At the r2SCAN+U level, rhombohedral Mg₂MnWO₆ (R3) shows a density of 5.88 g/cm^3 and an energy above the convex hull of competing phases of 31 meV per atom.
At the DFT-PBEsol level, CsH2AsO4 (Fdd2) shows a density of 3.63 g/cm^3. In the lab, CsH2AsO4 (I-42d) shows a density of 3.53 g/cm³ (single crystal).